gas-phase reaction NbMeCl4 → NbCl4 + Me
functional: r2SCAN-D4//PBE0-D3(BJ)
remark: not checked against measurements
reaction enthalpy for bond cleavage at 298 K: 161.2 kJ/mol

surface-bound HCHO on PtSi (011) in the b < a < c axis setting, Si-terminated
functional: r2SCAN+rVV10//rev-vdW-DF2
remark: the same calculation in rev-vdW-DF2 missed its lab check on binding energies
adsorption free energy in the harmonic approximation at 200 °C and 10 Pa: -1.02 eV
adsorption free energy in the harmonic approximation at 300 °C and 10 Pa: -0.76 eV
adsorption free energy in the harmonic approximation at 400 °C and 10 Pa: -0.50 eV

Pd (Fm-3m, No. 225), vacancy-trapped chlorine, equilibrated vacancies, P_Cl<sub>2</sub> = 1 bar, provided no compound phase forms
functional: r2SCAN+rVV10 on rescaled r2SCAN geometries
remark: not checked against measurements; run without spin, though r2SCAN would give the crystal moments
log10 of the chlorine solubility (atoms per host atom) at 100 °C: -18.0
log10 of the chlorine solubility (atoms per host atom) at 400 °C: -11.2
log10 of the chlorine solubility (atoms per host atom) at 800 °C: -8.0

near-interface V_O, monoclinic HfO<sub>2</sub>(001) on amorphous SiO<sub>2</sub>, at a depth of 4.8 Å in amorphous SiO<sub>2</sub> from interface 1, 2-fold coordinated by Si
functional: HSE06
remark: one site in one model; this method missed its lab check; includes rebonding
mass-weighted atomic displacement on charge capture or emission, ΔQ (+2/0): 13.5 amu^½ Å

glassy Ga<sub>2</sub>O<sub>3</sub>, H atom (neighbours Ga at 1.62 Å (which has 4 O), Ga at 1.96 Å (4 O); nearest O at 2.41 and 2.41 Å) at interstitial H (charge -1; as H on metal; nearest metals Ga at 1.6 Å, Ga at 2.0 Å, Ga at 2.7 Å, Ga at 2.8 Å and Ga at 3.2 Å)
functional: r²SCAN
remark: such values missed their lab check, which had only other elements; a learned potential made the glass; usually not the lowest form at this charge
C_Q(²H): 0.051 MHz
quadrupole asymmetry parameter η: 0.57

monoclinic HfO2 (P21/c), interstitial Rh, net spin 1 μB at charge +4 and 0 μB at charge +3
functional: DD-r2SCAN
remark: an unsure charge correction
mass-weighted structural difference ΔQ = (Σ m<sub>i</sub> ΔR_i²)^½ between charge states +4 and +3: 1.81 amu^½ Å
largest single-atom relaxation between charge states +4 and +3: 0.07 angstrom

amorphous oxide with a metal composition of In:Ga:Zn = 3:1:2, Zn atom (bonded to 4 O; to 5 O without the defect; 3.53 Å from the defect) at an O vacancy (charge +2; the missing O was bonded to 2 In and 1 Ga; nearest metals In at 2.2 Å, In at 2.5 Å, Ga at 3.0 Å, Ga at 3.1 Å and In at 3.3 Å)
functional: r²SCAN
remark: not checked against measurements; a learned potential made the glass; includes a lasting rearrangement of the glass; without the cell's charged background, about 0.2 eV higher per unit of positive charge; with the core hole its sign may differ
initial-state Zn 1s binding energy relative to the average for zinc in the defect-free film: 0.43 eV
initial-state Zn 1s core-level binding energy shift relative to the same atom in the defect-free structure: 0.24 eV

polar o-ZrO<sub>2</sub> co-doped on the cation sublattice with La (12.5%) and Ta (12.5%), 0 GPa, Zr<sub>24</sub>La<sub>4</sub>Ta<sub>4</sub>O<sub>64</sub> quasirandom supercell, single configuration
functional: r²SCAN
remark: not checked against measurements; the polar phase is strongly distorted; uncertain, as one strain is very soft
Hill-averaged bulk modulus: 137 GPa
isotropic aggregate shear modulus, (G<sub>V</sub> + G<sub>R</sub>)/2: 47 GPa

NH<sub>2</sub>/H-terminated Si(100)-(2×1) (one of each per dimer, all NH<sub>2</sub> on the same side of the dimer row), Zr atom (bonded to 4 Cl, and to 2 N of the surface) of intact adsorbed ZrCl4, adsorbed at a surface density of 0.85 × 10¹⁴ per cm²
functional: r2SCAN ΔSCF on r2SCAN+rVV10 geometries
remark: its lab check passed, but had no case like this; its calibration, in a metal, may not carry over; less sure, as electrons probably drifted into a level that the hole pulls down; less sure for a transition metal in a compound
BE(Zr 3d5/2) relative to E<sub>vac</sub> of the surface prior to adsorption (single-line experimental calibration): 186.28 eV

gas-phase TS for protolytic formation of MoOCl<sub>3</sub>I from MoOCl<sub>4</sub> and HI with release of HCl, along the singlet reaction coordinate
functional: ωB97X-D3(BJ)
breaking molybdenum–chlorine bond distance: 2.53 angstrom
MBO(Mo–Cl) for the breaking bond: 0.72
breaking hydrogen–iodine bond distance: 1.70 angstrom
MBO(H–I) for the breaking bond: 0.74
Mo···I separation in the nascent bond: 2.96 angstrom
Mayer bond index for the forming Mo-I bond: 0.60

single Mo adatom on Ta(110) with Cr in a quarter of its top layer
functional: transition-state theory on RPBE with PBEsol's prefactor
remark: not checked against measurements; the added element's arrangement is assumed; the prefactor is assumed, and may be tenfold off
adatom-surface atom exchange rate per path at 25 °C: 0.00049 s⁻¹
adatom-surface atom exchange rate per path at 100 °C: 0.70 s⁻¹
adatom-surface atom exchange rate per path at 250 °C: 2700 s⁻¹
adatom-surface atom exchange rate per path at 400 °C: 270000 s⁻¹

non-crystalline TiO<sub>2</sub> with 4.1 surface OH groups per square nanometer, reaction O-H* + HfCp2Cl2 → O-Hf(C5H5)2Cl* + HCl (HfCp2Cl2 = dichlorobis(cyclopentadienyl)hafnium), supercell area 1.46 nm², p<sub>gas</sub> = 10 Pa
functional: transition-state theory on ωB97M-V//r2SCAN+rVV10
remark: r2SCAN+rVV10 missed its lab check on sticking probabilities; a lower path may exist; one patch of a glass that a learned potential made; the saddle covers only part of the step
Arrhenius activation energy referenced to the adsorbed state at 250 °C: 0.70 eV
log10(k/s⁻¹) from the adsorbed state at 250 °C: 6.0
lg(k<sub>rev</sub>/s⁻¹), T = 250 °C: 8.5
log10 of the fraction of impinging molecules that react at 250 °C: -0.1

gaseous RhO(OH), name: hydroxooxorhodium
functional: CCSD(T)//ωB97X-D3(BJ)
remark: not checked against measurements
electron affinity at the fixed neutral geometry: 2.08 eV
adiabatic electron affinity (EA_a): 2.24 eV
anion vertical detachment energy: 2.67 eV

gas-phase reaction Si(SiCl3)(OMe)3 → Si(OMe)3 + SiCl3
functional: ωB97M(2)//PBE0-D3(BJ)
reaction enthalpy for bond cleavage at 298 K: 348.0 kJ/mol

sinoite (Si<sub>2</sub>N<sub>2</sub>O), complex formed by a N-on-O antisite defect and a N-on-O antisite defect (N<sub>O</sub>–N<sub>O</sub>), charge 0, atom: N with 1 N at 1.57 Å and 2 Si at 1.75 to 1.76 Å, part of the defect
functional: r²SCAN
N Bader charge q (ground state): -1.55 e
shift in the QTAIM atomic charge of N from its value in the defect-free crystal: 0.76 e

H migration along the hcp Ru (10-11)[1-210] symmetric tilt GB
functional: RPBE
remark: the same calculation in r2SCAN missed its lab check
total activation energy for diffusion along [1-210]: 0.35 eV
total activation energy for diffusion along [10-1-2]: 0.64 eV
change in diffusion activation energy from bulk to boundary (direction of lowest activation energy): -0.14 eV
activation enthalpy of s·δ·D<sub>gb</sub> relative to volume diffusion, lowest-energy direction: -0.20 eV

a 4-atom Sb cluster on Ti(0001), unreacted with the surface
functional: PBEsol
remark: the same calculation in r2SCAN+rVV10 missed its lab check; the program warned about an electronic state; the slab's magnetism may be an artefact
energy of the heaped or upright form less the flat-lying form: 4.69 eV

clean (110) facet of Mo, reaction Mo(C6H6)2 → C12H11Mo* + H* (by C-H scission) at a full inhibitor layer of butanethiol (bound by BuSH → C4H9S* + ½ H2; 5.9 per nm²), less one molecule per cell,, supercell area 1.54 nm², p<sub>gas</sub> = 10 Pa
functional: transition-state theory on rev-vdW-DF2//r2SCAN+rVV10
remark: not checked against measurements; a spectator ligand has slipped on or left its metal; with estimated vibrations
Arrhenius activation energy referenced to the adsorbed state at 250 °C: 3.03 eV
log10(k/s⁻¹) from the adsorbed state at 250 °C: -17.4
lg(k<sub>rev</sub>/s⁻¹), T = 250 °C: 3.4

gaseous LaI3, name: lanthanum triiodide
functional: ωB97M-V//ωB97X-D3(BJ)
I 5p contribution to the hole orbital after ionisation without geometry relaxation: 97 %
rms radius of the orbital vacated by ionization without geometry relaxation: 2.3 angstrom

reaction IrH(PF3)4(g) + 23/3 NH3(g) → Ir(s) + 23/6 N2(g) + 4 PH3(g) + 12 HF(g)
functional: rev-vdW-DF2
remark: this method missed its lab check, putting depositions too far uphill
ΔE<sub>elec</sub> of reaction: 14.07 eV
ΔG<sub>rxn</sub> (200 °C, each gas at 1 bar): 4.67 eV
ΔG<sub>rxn</sub> (300 °C, each gas at 1 bar): 3.05 eV
ΔG<sub>rxn</sub> (400 °C, each gas at 1 bar): 1.42 eV

interstitial H at the coincidence interface of C54 TiSi2(001) with Si-terminated 3C-SiC(111), most stable site, one solute atom per 0.59 nm², matched at 3:7 surface cells, rotated by 10.7°, SiC strained by 1.6% and 1%, with a the shortest axis and c the longest
functional: r²SCAN
remark: an idealized interface, with no sites tried inside the SiC
distance between the hydrogen solute and its closest titanium neighbor: 1.81 angstrom
distance between the hydrogen solute and its closest silicon neighbor: 2.22 angstrom
Bader charge of the H solute: -0.56 e
site volume of the H solute from Voronoi tessellation: 8.5 Å³

KHgAs (P6<sub>3</sub>/mmc, No. 194), r2SCAN-optimized geometry
functional: PBEsol
remark: without dispersion, so weakly bound layers or chains may lie too far apart; its Fermi surface is small, so slight doping could change this greatly; it has a gap, or nearly one, in some functional, so may be no metal
Sharvin conductance per unit area through the (0001) plane: 0.00467 ×10¹⁵ S/m²
Sharvin conductance per unit area through the (10-10) plane: 0.0237 ×10¹⁵ S/m²
Sharvin conductance per unit area through the (11-20) plane: 0.0238 ×10¹⁵ S/m²
Sharvin conductance per unit area through the (10-11) plane: 0.0221 ×10¹⁵ S/m²

reduced-density amorphous InGaZnO<sub>4</sub> (ρ = 5.53 g cm⁻³), O atom (bonded to 1 In, 1 Ga and 1 Zn at 1.87 to 2.03 Å), defect-free, melt-quenched sample 1
functional: HSE06 on r2SCAN geometries
remark: such values missed their lab check; a learned potential made the glass
¹⁷O quadrupolar coupling constant C_Q: 4.18 MHz

V_O with added S near the a-Al<sub>2</sub>O<sub>3</sub>/a-InGaZnO<sub>4</sub> interface, within non-crystalline InGaZnO<sub>4</sub>, 2.4 Å from interface no. 1
functional: HSE06
remark: one site in one model; a nearby site is lower; a lower state of another sort isn't counted; a lower structure may be missing; includes a wider rearrangement of the stack; not checked against measurements
passivation reaction energy (negative if exothermic) exchanging atoms with orthorhombic S8 (Fermi level at mid-gap of amorphous InGaZnO4): -1.16 eV
H<sub>2</sub>S passivation energy with H<sub>2</sub> as by-product, negative when exothermic, Fermi level mid-gap in amorphous InGaZnO<sub>4</sub>: -0.74 eV